Calculated properties

* amorphous indium-zinc oxide (5:1 In:Zn), In atom (neighbours O at 2.13, 2.18, 2.18, 2.18, 2.19 and 2.29 Å; nearest metal In at 3.09 Å; 4.64 Å from the defect) at an O vacancy with one H 2.5 Å away (charge 0; as H on metal; the missing O was bonded to 3 In and 1 Zn; the metals nearest to the vacant site are In at 2.0 Å, In at 2.4 Å, In at 2.5 Å, In at 2.5 Å and Zn at 3.7 Å): DFT (r2SCAN) (remark: a learned potential made the glass; it may ionize in a larger cell; this form is never the stable one in HSE06) s-projected atomic spin population (PAW sphere) 0.002 electrons, p spin population ρ_p inside the atom's PAW sphere 0.000 electrons, d spin density integrated over the atom's PAW sphere 0.001 electrons
* amorphous indium gallium zinc oxide with an atomic ratio of In:Ga:Zn = 3:1:1, In atom (neighbours O at 2.07, 2.07, 2.11, 2.16 and 2.23 Å; nearest metal In at 3.21 Å; 4.39 Å from the defect) at an O vacancy with one H 2.4 Å away (charge 0; as H on metal; the missing O was bonded to 3 In and 1 Ga; the metals nearest to the vacant site are Ga at 1.6 Å, In at 2.3 Å, In at 2.5 Å, In at 3.6 Å and Ga at 3.8 Å): DFT (r2SCAN) (remark: a learned potential made the glass; it may ionize in a larger cell; this form is never the stable one in HSE06) s-projected atomic spin population (PAW sphere) 0.005 electrons, p spin population ρ_p inside the atom's PAW sphere 0.001 electrons, d spin density integrated over the atom's PAW sphere 0.001 electrons
* amorphous indium gallium zinc oxide with an atomic ratio of In:Ga:Zn = 1:3:6, In atom (neighbours O at 2.09, 2.10, 2.12, 2.17 and 2.24 Å; nearest metal Zn at 3.07 Å; 3.22 Å from the defect) at an O vacancy with one H 2.8 Å away (charge 0; as H on metal; the missing O was bonded to 2 In, 1 Ga and 1 Zn; the metals nearest to the vacant site are In at 1.2 Å, Zn at 1.9 Å, Ga at 2.5 Å, In at 3.2 Å and Zn at 3.4 Å): LAK on r2SCAN geometries (remark: a learned potential made the glass; it may ionize in a larger cell; this form is never the stable one in HSE06) s-projected atomic spin population (PAW sphere) 0.002 electrons, p spin population ρ_p inside the atom's PAW sphere -0.001 electrons, d spin density integrated over the atom's PAW sphere 0.000 electrons
* am-InGaZnO4, H atom (neighbours Zn at 1.66 Å (which has 3 O), Zn at 1.81 Å (3 O); nearest O at 2.27 and 2.46 Å) at an O vacancy with one H 2.5 Å away (charge 0; as H on metal; the missing O was bonded to 2 In and 2 Zn; the metals nearest to the vacant site are In at 2.3 Å, Zn at 2.4 Å, Zn at 2.4 Å, In at 2.8 Å and Zn at 2.9 Å): LAK on r2SCAN geometries (remark: a learned potential made the glass; it may ionize in a larger cell; this form is never the stable one in HSE06) s-projected atomic spin population (PAW sphere) 0.005 electrons
* amorphous Ga-Zn oxide (Ga:Zn = 5:1), O atom (neighbours Ga at 1.83 Å (which has 4 O), Ga at 1.94 Å (4 O), Ga at 2.09 Å (5 O); 3.92 Å from the defect) at an O vacancy (charge +1; the missing O was bonded to 4 Ga; nearest metals Ga at 1.8 Å, Ga at 2.0 Å, Ga at 2.2 Å, Ga at 2.4 Å and Ga at 3.0 Å): HSE06 on r2SCAN geometries (remark: a learned potential made the glass; this form is never the stable one in HSE06) s-projected atomic spin population (PAW sphere) 0.013 electrons, p spin population ρ_p inside the atom's PAW sphere 0.045 electrons
* amorphous gallium-zinc oxide (1:1 Ga:Zn), O atom (neighbours Ga at 1.85 Å (which has 4 O), Ga at 1.86 Å (3 O), Zn at 1.91 Å (4 O); 2.82 Å from the defect) at an O vacancy holding one H (charge 0; as H on metal; the missing O was bonded to 1 Ga and 2 Zn; nearest metals Ga at 1.7 Å, Zn at 2.0 Å, Zn at 2.1 Å, Ga at 2.9 Å and Zn at 3.3 Å): HSE06 on r2SCAN geometries (remark: a learned potential made the glass; it may ionize in a larger cell; this form is never the stable one in HSE06) s-projected atomic spin population (PAW sphere) 0.010 electrons, p spin population ρ_p inside the atom's PAW sphere 0.025 electrons
* amorphous indium-gallium oxide (1:1 In:Ga), Ga atom (neighbours O at 1.82, 1.85 and 1.91 Å; H at 1.60 Å; nearest metal In at 2.94 Å; 1.6 Å from the defect) at an O vacancy holding one H (charge 0; as H on metal; the missing O was bonded to 1 In and 2 Ga; nearest metals Ga at 2.0 Å, Ga at 2.3 Å, In at 2.4 Å, In at 2.7 Å and In at 3.5 Å): DFT (r2SCAN) (remark: a learned potential made the glass; this form is never the stable one in HSE06) s-projected atomic spin population (PAW sphere) 0.007 electrons, p spin population ρ_p inside the atom's PAW sphere 0.010 electrons, d spin density integrated over the atom's PAW sphere 0.003 electrons
* amorphous gallium-zinc oxide (1:2 Ga:Zn), H atom (neighbours Zn at 1.67 Å (which has 3 O), Zn at 1.68 Å (3 O); nearest O at 2.59 and 2.68 Å) at an O vacancy with one H 2.1 Å away (charge 0; as H on metal; the missing O was bonded to 1 Ga and 3 Zn; the metals nearest to the vacant site are Ga at 1.7 Å, Zn at 2.1 Å, Zn at 2.4 Å, Zn at 2.4 Å and Zn at 3.3 Å): HSE06 on r2SCAN geometries (remark: a learned potential made the glass; it may ionize in a larger cell; this form is never the stable one in HSE06) s-projected atomic spin population (PAW sphere) 0.003 electrons